Simulation summary

InYH6O6 (P-6) by GGA-PBE (remark: doubtful: it includes the strain energy of another functional's geometry) → formation energy per atom -1.50 eV atom⁻¹
MoVS3Te (P3m1) by r²SCAN (remark: doubtful: it includes the strain energy of another functional's geometry) → formation energy per atom -0.78 eV atom⁻¹